DFT results

According to RPBE//rev-vdW-DF2, the reaction Ru(CH2CHCHCH2)* → Ru* + CH2CHCHCH2* on Ru(10-15) has an activation barrier from the adsorbed reactant of 0.81 eV.